Computed values

compound  symmetry  theory  result
NaTh2N3  Immm  r²SCAN+rVV10  wavenumber of the softest optical phonon 102 cm-1; max. Gamma-point phonon frequency (incl. LO/TO splitting) 601 cm-1; summed width of the hyperbolic frequency windows 232 cm-1
AgAlI4  I-4  r²SCAN+rVV10  wavenumber of the softest optical phonon 32 cm-1; max. Gamma-point phonon frequency (incl. LO/TO splitting) 349 cm-1; Ag vibrational wavenumber (in phase with its own images) 80 cm-1
SrS7O22  P1  r²SCAN+rVV10  wavenumber of the softest optical phonon 22 cm-1; max. Gamma-point phonon frequency (incl. LO/TO splitting) 1519 cm-1; summed width of the hyperbolic frequency windows 490 cm-1; ω_min of the polar optical modes 101 cm-1
Ba2AgAuPb6  Amm2  DFT (r2SCAN)  wavenumber of the softest optical phonon 23 cm-1; maximum phonon frequency ω_max at the Gamma point (no NAC) 132 cm-1; Ba vibrational wavenumber (in phase with its own images) 56 cm-1